Q: What does r²SCAN+rVV10 give for adsorbed Co cluster of size n = 5 on Mo(110) (lowest flat-lying form) (remark: its magnetic state differs between methods)?
A: The minimum Co-Co interatomic distance in the cluster is 2.42 angstrom, the shortest distance to a surface Mo atom is 2.37 angstrom, the net atomic charge summed over the cluster, Bader method is -0.94 e, the Hirshfeld net spin population N↑ − N↓ of the cluster is 9.6 Bohr magnetons and the cluster–substrate binding energy excluding the relaxation of the detached cluster (positive = bound) is 13.98 eV.

Q: What does r²SCAN+rVV10 give for cobalt cluster (n = 5) on a bare TiC(100) substrate (lowest flat-lying form)?
A: The minimum Co-Co interatomic distance in the cluster is 2.20 angstrom, the shortest distance to a surface C atom is 1.83 angstrom, the net atomic charge summed over the cluster, Bader method is 0.55 e, the Hirshfeld net spin population N↑ − N↓ of the cluster is 10.2 Bohr magnetons and the cluster–substrate binding energy excluding the relaxation of the detached cluster (positive = bound) is 10.58 eV.

Q: What does r²SCAN+rVV10 give for adsorbed Co cluster of size n = 2 on Cu(100) (lowest flat-lying form)?
A: The minimum Co-Co interatomic distance in the cluster is 2.43 angstrom, the shortest distance to a surface Cu atom is 2.37 angstrom, the net atomic charge summed over the cluster, Bader method is 0.22 e, the Hirshfeld net spin population N↑ − N↓ of the cluster is 4.2 Bohr magnetons and the cluster–substrate binding energy excluding the relaxation of the detached cluster (positive = bound) is 5.40 eV.

Task: estimate the r²SCAN+rVV10 result for adsorbed Co cluster of size n = 4 on Ir(111) (lowest flat-lying form).
Answer: minimum Co-Co interatomic distance in the cluster 2.49 angstrom, shortest distance to a surface Ir atom 2.45 angstrom, net atomic charge summed over the cluster, Bader method 1.25 e, Hirshfeld net spin population N↑ − N↓ of the cluster 8.6 Bohr magnetons and cluster–substrate binding energy excluding the relaxation of the detached cluster (positive = bound) 10.58 eV

Task: estimate the r²SCAN+rVV10 result for cobalt cluster (n = 6) on a bare GaN(10-10) substrate (lowest heaped or upright form).
Answer: minimum Co-Co interatomic distance in the cluster 2.21 angstrom, shortest distance to a surface N atom 1.87 angstrom, net atomic charge summed over the cluster, Bader method 1.29 e, Hirshfeld net spin population N↑ − N↓ of the cluster 13.2 Bohr magnetons and cluster–substrate binding energy excluding the relaxation of the detached cluster (positive = bound) 10.21 eV

Q: What does r²SCAN+rVV10 give for adsorbed Co cluster of size n = 5 on Al(111) (lowest heaped or upright form)?
A: The minimum Co-Co interatomic distance in the cluster is 2.27 angstrom, the shortest distance to a surface Al atom is 2.36 angstrom, the Hirshfeld net spin population N↑ − N↓ of the cluster is 8.9 Bohr magnetons and the cluster–substrate binding energy excluding the relaxation of the detached cluster (positive = bound) is 8.56 eV.

Q: What does PBEsol give for adsorbed Co cluster of size n = 5 on Rh(111) (lowest flat-lying form)?
A: The minimum Co-Co interatomic distance in the cluster is 2.33 angstrom, the shortest distance to a surface Rh atom is 2.38 angstrom, the net atomic charge summed over the cluster, Bader method is 0.91 e, the Hirshfeld net spin population N↑ − N↓ of the cluster is 10.1 Bohr magnetons and the cluster–substrate binding energy excluding the relaxation of the detached cluster (positive = bound) is 12.46 eV.

Q: What does r²SCAN+rVV10 give for Co_2 adsorbed on the (2×2) O(hcp)/Ru(0001) surface at 0.25 ML O coverage (lowest flat-lying form) (remark: the slab's magnetism may be an artefact)?
A: The minimum Co-Co interatomic distance in the cluster is 2.37 angstrom, the shortest distance to a surface O atom is 1.94 angstrom, the net atomic charge summed over the cluster, Bader method is 0.84 e, the Hirshfeld net spin population N↑ − N↓ of the cluster is 4.4 Bohr magnetons and the cluster–substrate binding energy excluding the relaxation of the detached cluster (positive = bound) is 5.58 eV.

Q: What does r²SCAN+rVV10 give for a 2-atom Co cluster on chlorinated monoclinic HfO2(-111), with 2.3 terminal Cl and 6.9 bridging Cl per nm² (lowest form found, including any reaction with the surface) (remark: it reacts with the surface, and a lower structure may well be missing)?
A: The minimum Co-Co interatomic distance in the cluster is 2.38 angstrom, the shortest distance to a surface O atom is 2.00 angstrom, the net atomic charge summed over the cluster, Bader method is 0.63 e, the Hirshfeld net spin population N↑ − N↓ of the cluster is 2.5 Bohr magnetons and the cluster–substrate binding energy excluding the relaxation of the detached cluster (positive = bound) is 4.04 eV.

Q: What does r²SCAN+rVV10 give for Co_2/h-BN monolayer (lowest heaped or upright form)?
A: The minimum Co-Co interatomic distance in the cluster is 2.17 angstrom, the shortest distance to a surface B atom is 2.26 angstrom, the net atomic charge summed over the cluster, Bader method is 0.14 e, the Hirshfeld net spin population N↑ − N↓ of the cluster is 4.0 Bohr magnetons and the cluster–substrate binding energy excluding the relaxation of the detached cluster (positive = bound) is 1.19 eV.

Task: estimate the r²SCAN+rVV10 result for a 6-atom Co cluster on monolayer 1T-HfS2 (lowest heaped or upright form).
Answer: minimum Co-Co interatomic distance in the cluster 2.38 angstrom, shortest distance to a surface S atom 2.09 angstrom, net atomic charge summed over the cluster, Bader method 1.43 e, Hirshfeld net spin population N↑ − N↓ of the cluster 8.8 Bohr magnetons and cluster–substrate binding energy excluding the relaxation of the detached cluster (positive = bound) 8.54 eV

Task: estimate the r²SCAN+rVV10 result for Co_5 on α-cristobalite SiO2(101) with 4.9 F/nm² (lowest heaped or upright form).
Answer: minimum Co-Co interatomic distance in the cluster 2.28 angstrom, shortest distance to a surface O atom 1.96 angstrom, net atomic charge summed over the cluster, Bader method 0.87 e, Hirshfeld net spin population N↑ − N↓ of the cluster 10.8 Bohr magnetons and cluster–substrate binding energy excluding the relaxation of the detached cluster (positive = bound) 1.35 eV

Task: estimate the r²SCAN+rVV10 result for Co_5 cluster on monolayer WSe2 (lowest heaped or upright form).
Answer: minimum Co-Co interatomic distance in the cluster 2.24 angstrom, shortest distance to a surface Se atom 2.23 angstrom, net atomic charge summed over the cluster, Bader method 0.53 e, Hirshfeld net spin population N↑ − N↓ of the cluster 9.3 Bohr magnetons and cluster–substrate binding energy excluding the relaxation of the detached cluster (positive = bound) 2.58 eV

Task: estimate the r²SCAN+rVV10 result for Co_2 cluster on uncovered β-Si3N4(0001) (lowest flat-lying form) (remark: the surface is metastable, as it has a lower form).
Answer: minimum Co-Co interatomic distance in the cluster 2.38 angstrom, shortest distance to a surface N atom 1.84 angstrom, net atomic charge summed over the cluster, Bader method 0.97 e, Hirshfeld net spin population N↑ − N↓ of the cluster 4.1 Bohr magnetons and cluster–substrate binding energy excluding the relaxation of the detached cluster (positive = bound) 6.90 eV

Task: estimate the r²SCAN+rVV10 result for Co3 adsorbed on single-layer 1T-PtSe2 (lowest flat-lying form).
Answer: minimum Co-Co interatomic distance in the cluster 2.37 angstrom, shortest distance to a surface Se atom 2.27 angstrom, net atomic charge summed over the cluster, Bader method 1.26 e, Hirshfeld net spin population N↑ − N↓ of the cluster 5.9 Bohr magnetons and cluster–substrate binding energy excluding the relaxation of the detached cluster (positive = bound) 3.90 eV

Task: estimate the r²SCAN+rVV10 result for Co_2 cluster on monolayer WS2 (lowest heaped or upright form).
Answer: minimum Co-Co interatomic distance in the cluster 2.19 angstrom, shortest distance to a surface S atom 2.20 angstrom, net atomic charge summed over the cluster, Bader method 0.38 e, Hirshfeld net spin population N↑ − N↓ of the cluster 4.0 Bohr magnetons and cluster–substrate binding energy excluding the relaxation of the detached cluster (positive = bound) 2.19 eV